monoclinic Sb₄Se₃Te₃ (space group #12), 2D sheet, 2-layer stack | rev-vdW-DF2 | electron affinity χ: 4.9 eV
TiO2 (space group P3121), (10-11) surface, 3.9 Å film | LDA+U | electron affinity χ: 4.6 eV [experimental value: TiO2 (phase not stated): electron affinity = 4.1 eV (from conduction band minimum versus vacuum)]
trigonal AlIn₂PAs₂ (space group #156), (112̄0) facet, 6.3 Å thick film | revPBE | electron affinity χ: 4.5 eV
Mo2S3Te (space group P21/m), sheet, 1 layer | vdW-DF-cx (remark: doubtful) | electron affinity χ: 3.7 eV
trigonal Zn₃SnMg₂S₃Se₃ (space group #157), (101̄0) facet, 6.0 Å thick film | r2SCAN+D3(BJ)-ATM | electron affinity χ: 3.5 eV
Bi6Sb2Se7S5, sheet | r²SCAN (remark: doubtful) | electron affinity χ: 5.0 eV
theta-Al2O3 (space group C2/m), (100) surface, 17.2 Å film | HSE06@PBE | electron affinity χ: 2.0 eV [experimental value: Al2O3 (phase not stated): electron affinity = 1 eV]
α-quartz SiO₂, (0001) facet, 9.1 Å thick film | GGA-PBE | electron affinity χ: 4.5 eV [experimental value: SiO2 (phase not stated): electron affinity = 0.9 eV]